r2SCAN gives CaIn4 (C2/m) a Bader partial charge averaged over Ca sites of 1.38 e and a Bader partial charge averaged over In sites of -0.34 e.
r2SCAN gives Ca2MnRh3As4 (P-4m2) a Bader partial charge averaged over Ca sites of 1.43 e, a Bader partial charge averaged over Mn sites of 0.76 e, a Bader partial charge averaged over Rh sites of -0.57 e and a Bader partial charge averaged over As sites of -0.48 e.
r2SCAN gives CaYCuZn (P4mm) a Bader partial charge averaged over Ca sites of 1.29 e, a Bader partial charge averaged over Y sites of 1.48 e, a Bader partial charge averaged over Cu sites of -1.47 e and a Bader partial charge averaged over Zn sites of -1.30 e.
r2SCAN gives Pt6B (C2/c) a Bader partial charge averaged over Pt sites of -0.10 e and a Bader partial charge averaged over B sites of 0.63 e.
r2SCAN+rVV10 predicts that Ba(PF6)2 (P-4m2) has a Bader partial charge averaged over Ba sites of 1.79 e, a Bader partial charge averaged over P sites of 3.99 e and a Bader partial charge averaged over F sites of -0.81 e.
r2SCAN gives SrAgGa3 (I4mm) a Bader partial charge averaged over Sr sites of 1.39 e, a Bader partial charge averaged over Ag sites of -0.73 e and a Bader partial charge averaged over Ga sites of -0.22 e.
r2SCAN predicts that Sr3Ag3Au (C2/m) has a Bader partial charge averaged over Sr sites of 1.34 e, a Bader partial charge averaged over Ag sites of -0.98 e and a Bader partial charge averaged over Au sites of -1.09 e.
r2SCAN gives Hf2IrIn (P4/mmm) a Bader partial charge averaged over Hf sites of 1.32 e, a Bader partial charge averaged over Ir sites of -1.81 e and a Bader partial charge averaged over In sites of -0.82 e.
r2SCAN predicts that Ca3Ni3Zn8 (Immm) has a Bader partial charge averaged over Ca sites of 1.36 e, a Bader partial charge averaged over Ni sites of -0.50 e and a Bader partial charge averaged over Zn sites of -0.32 e.
r2SCAN gives Ra3Si6O12N2 (P-3) a Bader partial charge averaged over Ra sites of 1.70 e, a Bader partial charge averaged over Si sites of 3.29 e, a Bader partial charge averaged over O sites of -1.67 e and a Bader partial charge averaged over N sites of -2.41 e.
r2SCAN gives ScHf2Co3 (P-3m1) a Bader partial charge averaged over Sc sites of 1.49 e, a Bader partial charge averaged over Hf sites of 1.35 e and a Bader partial charge averaged over Co sites of -1.39 e.
r2SCAN+rVV10 gives KSc(C2O4)2·2H2O (P6222) a Bader partial charge averaged over K sites of 0.90 e, a Bader partial charge averaged over Sc sites of 2.18 e, a Bader partial charge averaged over H sites of 0.62 e, a Bader partial charge averaged over C sites of 1.75 e and a Bader partial charge averaged over O sites of -1.25 e.